When Sr2ZrHfO6 (space group C2/m) is calculated with SevenNet-0 (machine-learned potential), the formation energy per atom is -3.4 eV/atom. When ZrTaW2Si8 (space group C222) (-3% uniaxial strain along [100]) is calculated with PBEsol (remark: doubtful), the strain energy is 7.280 meV per atom. When LiCo2Sn (space group Fm-3m) is calculated with BLYP (remark: without LO-TO splitting), the top zone-centre optical mode is 376 cm⁻¹. When Fe2Co3Ni3 (space group P-4m2) is calculated with PBE, the DOS near E_F (about ±0.2 eV) is 0.759 states/eV per atom, the near-E_F spin polarization is -59.36 % and the largest local magnetic moment (spin contribution) is 2.749 μ_B. When PdNi3Si4 (space group Pm) is calculated with MACE-MPA-0 (machine-learned potential), the B_0 is 159 GPa. When anatase-type SnO2 (at the lattice parameters of ZrO2) is calculated with LDA, the frequency of the lowest Γ-point optical mode (negative values denote imaginary frequencies) is 144.5 cm⁻¹. When MgZn3O4 (space group I-42m) is calculated with PET-OMat-S+D3(BJ) (machine-learned potential), the V/N is 12 Å³ per atom. We ran PBE on Ba3TaTi2O9 (space group P4/mmm) (uniaxial ε_[110] = +2%, ε_⊥ = 0) and found that its DOS near E_F (about ±0.4 eV) is 0.190 states/eV per atom, its near-E_F spin polarization is 22.12 %, its strain energy is 4.587 meV per atom and its longitudinal stress in uniaxial tension (+) or compression (−) is 5.714 GPa. We ran r2SCAN on marcasite-type RuAs2 (space group Pnnm) (uniaxially strained by +0.75% along [010]) and found that its m_e* is 0.77 m0. When SnSe2 (CdI2 type, P-3m1) is measured, the smallest direct gap is 1.97 eV (single crystal, 77 K, allowed direct transitions, optical absorption edge). We ran HSE06@PBE on SnSe2 (space group Ibam) and found that its theoretical minimum direct band gap is 2.094 eV. We ran LDA on SnGeP2 (space group I-42d) and found that its DOS near E_F (about ±0.2 eV) is 0.318 states/eV per atom. We ran PET-OMat-S (machine-learned potential) on ZnSnO3 (space group C2/m) (uniaxially strained by +2% along [010]) and found that its V/N is 13 Å³ per atom. When AuCo4GaS8 (space group F-43m) (at p = 4 GPa) is calculated with PBE, the a is 9.585 Å, the theoretical density is 5.725 g/cm3 and the mean nearest-neighbor separation is 2.250 Å. We ran EAM (force field) on Co2PdNi (space group Pmmm) and found that its B_0 is 166 GPa. When an isolated sheet of ZrSnS4 (at the lattice parameters of ZrSnSe4) is calculated with HSE06, the EA is 6.1 eV. We ran PBEsol on CoAu2Cu (space group C2/m) (at p = 3 GPa) and found that its maximum first-shell Co–neighbour separation r_max is 2.791 Å and its ΔV/V is -1.629 %.